YLiSe2 (#166) | r2SCAN | specific heat at constant volume at 298 K: 0.376 J g⁻¹ K⁻¹
FeBaF5 (#14) | r2SCAN+U | specific heat at constant volume at 298 K: 0.524 J g⁻¹ K⁻¹
MgCa2AsP (#36) | r2SCAN | specific heat at constant volume at 298 K: 0.547 J g⁻¹ K⁻¹
Y2Te3 (C2/m) | r2SCAN+rVV10 | specific heat at constant volume at 298 K: 0.216 J g⁻¹ K⁻¹